DFT-HSE06 predicts that the complex formed by the Cu interstitial and a Zr substitutional on Hf in baddeleyite-type HfO2 (charge 0, spin 1/2, about C1 symmetry, nucleus: Zr with 7 O at 2.10 to 2.32 Å and 1 Cu at 2.55 Å, part of the defect and with the most spin) (remark: this charge is never the stable one) has a net spin within the atom's Voronoi cell of 0.257 electrons, a s-projected spin magnetization within the atom's PAW sphere of 0.023 electrons, a p contribution to the site's PAW-sphere spin magnetisation of 0.004 electrons, an atomic d spin population ρ_d (PAW sphere) of 0.191 electrons and an atomic f spin population ρ_f (PAW sphere) of 0.001 electrons.
r2SCAN on HSE06 geometries gives a Fe substitutional on Si in beta-SiC (3C polytype, charge +2, spin 1, about Td symmetry, nucleus: Fe with 4 C at 1.91 Å, part of the defect and with the most spin) (remark: may be spin-contaminated) a net spin within the atom's Voronoi cell of 2.293 electrons.